lead chloride iodide (P4/nmm), gap: HSE06, wavelength: 589, thickness: 500 by an independent-particle absorption spectrum (r²SCAN+rVV10, shifted to HSE06's gap) => Abbe number 10.6